Simulation summary

InPdTi2 (space group P21/m, monoclinic)
functional: r2SCAN meta-GGA
remark: metallic, and in good metals electrons carry most of the heat
bulk over shear modulus: 3.46
longitudinal sound speed: 4.80 km/s
transverse sound speed: 2.19 km/s
mean sound speed: 2.47 km/s
Debye temperature: 284 K
minimum lattice thermal conductivity: 0.76 W/(m K)

HfP2O6F2 (space group P-3m1)
functional: r2SCAN+rVV10
bulk over shear modulus: 1.14
longitudinal sound speed: 4.44 km/s
transverse sound speed: 2.82 km/s
mean sound speed: 3.10 km/s
Debye temperature: 390 K
minimum lattice thermal conductivity: 1.0 W/(m K)